r2SCAN+rVV10 predicts that a 2D sheet of TiNiSnS3 in P21/m (2-layer slab) has an average nearest-neighbor distance of 2.364 Å, a vertical height h between the lowest and highest atoms of 12.46 Å and an average layer spacing d_avg of 6.596 Å.
PBEsol+DMFT predicts that a neutral N vacancy (next to 3 Cr and 3 Ti) in Ti4CrCN4 in R-3m (40-atom cell) has a maximum long-time d-shell magnetic moment in the paramagnetic phase of 2.358 Bohr magnetons and a maximum equal-time d-shell moment of 2.713 Bohr magnetons.
MACE-MPA-0 (machine-learned potential) predicts that Co2PtAl3 in P4/mmm (remark: doubtful: it relaxed to a cell whose proportions differ from the given one's by over 8%) has an atomic volume of 13 Å³/atom.
N12-SX gives a (100) slab of Ag2ClBr in Fmm2 (11.2 Å thick) a calculated Eg of 2.8 eV.